First-principles data

Pb2SICl (space group #156) by r2SCAN+rVV10 -> calculated lowest direct bandgap including spin-orbit interaction 1.62 eV
KTl2VSe4 (space group #121) by r2SCAN+rVV10 -> calculated lowest direct bandgap including spin-orbit interaction 1.61 eV
Pb5S2Br6 (space group #12) by r2SCAN+rVV10 -> calculated lowest direct bandgap including spin-orbit interaction 1.80 eV
CsAgHfTe2Se (space group #11) by r2SCAN+rVV10 -> calculated lowest direct bandgap including spin-orbit interaction 0.37 eV